Calculated properties

crystal; system; method; remark; ΔBE(In 3d5/2) vs. the substrate peak [eV]; In 3d5/2 initial-state shift vs. the substrate line [eV]; final-state (screening) contribution to the In 3d5/2 binding energy shift from the substrate line [eV]
clean a-InGaZnO4 slab; In atom (bonded to 2 C and N, and to O of the surface) of intact adsorbed (3-dimethylaminopropyl)dimethylindium, at a coverage of 0.86/nm²; r2SCAN ΔSCF on r2SCAN+rVV10 geometries; "its lab check passed, but had no case like this; one small patch, and a learned potential made the glass; partly dissociated, with a bond stretched by over 18%; at best metastable, as a reacted form is lower"; 0.42; 0.33; 0.09